Within PBE0-D3(BJ) on r2SCAN+rVV10 geometries, the reaction Ca-O + HF → Ca-F + H-O of one molecule with one Ca-O bond in amorphous CaMgSi2O6 network (at one 2.45 Å bond picked for a low product, with the attacked Ca bonded to 5 O, and the leaving O to 1 Si, 1 Mg and 1 Ca at angles of 98° and 137° to the bond) (remark: a learned potential made the glass; the molecule falls apart with no barrier) is found to have a calculated Γ-point electronic gap of the cell in the reaction's final state of 6.52 eV. The reaction Si-O + H2 → Si-H + H-O of one molecule with one Si-O bond in SiO2 (amorphous, low density) (representative scissile bond of 1.62 Å, attacked Si center 4-fold coordinated by O, departing O 2-fold by Si with a bond angle of 129°) was studied in r2SCAN+rVV10 (remark: the glass is a bond-switching model), where its calculated Γ-point band gap of the cell before the molecule is introduced equals 6.31 eV, its calculated zone-centre energy gap of the cell before the neighbouring molecule reacts equals 6.35 eV, its calculated Γ-point band gap of the cell at the transition state equals 5.60 eV and its calculated Γ-point electronic gap of the cell in the reaction's final state equals 6.23 eV. The reaction Si-Si + HCl → Si-Cl + H-Si of one molecule with one Si-Si bond in silicon-rich hydrogenated amorphous silicon nitride (SiN:H) with 13% H (modelled as Si52N56H16) (at one 2.43 Å bond picked for a low transition state, with the attacked Si bonded to 3 N and 1 Si, and the leaving Si to 1 H, 2 N and 1 Si at angles of 106°, 110° and 117° to the bond) was studied in r2SCAN+rVV10 (remark: the glass is a bond-switching model; the attacked bond doesn't fully break), where its calculated Γ-point electronic gap of the cell in the reaction's final state equals 2.76 eV. The reaction Si-O + H2 → Si-H + H-O of one molecule with one Si-O bond in amorphous La2Si2O7 (at one 1.63 Å bond picked for a low transition state, with the attacked Si bonded to 4 O, and the leaving O to 1 Si and 2 La at angles of 99° and 124° to the bond) was studied in PBE0-D3(BJ) on r2SCAN+rVV10 geometries (remark: a learned potential made the glass; the highest of 2 saddles; a higher saddle may lie on the way), where its calculated Γ-point band gap of the cell at the transition state equals 5.51 eV.